Y2BiSbO8 (Cmmm, no. 65) was studied in DFT-r2SCAN, where its calculated lowest direct bandgap including spin-orbit interaction equals 0.95 eV.